| compound | symmetry | theory | remark | excess enthalpy over a mechanical mixture of I-4m2 GeSc2Te4 and I-4m2 GeBi2Te4 [meV atom⁻¹] |
|---|---|---|---|---|
| GeScBiTe4 | I-4m2 | PBE0 | doubtful: it includes the strain energy of another functional's geometry | 24.03 |